| Compound | Space group | Method | Average volume per atom [Å^3/atom] |
|---|---|---|---|
| hexagonal AlB<sub>7</sub>Sb<sub>8</sub> | #187 | PBE+D3(BJ) | 20.3 |
| B2 RhAl | - | GGA-PBE | 13.5 |